With PET-OMat-S+D3(BJ) (machine-learned potential), we obtain for Al1 As3 Bi3 In5 (P3m1, trigonal) (-3% strain along [11-20], no Poisson relaxation) a lowest optical phonon at the zone centre (negative if imaginary) of 17.96 cm⁻¹.
Calculations on Cl1 Cs1 H1 Rb1 (R3m, rhombohedral) with WC yield a lowest optical phonon at the zone centre (negative if imaginary) of 50.10 cm⁻¹.